First-principles data

We ran PET-OMAD-S (machine-learned potential) on the (11-20) surface of MoSiC2 (R3m) (9.3 Å film) and found that its surface energy is 2.11 J/m2.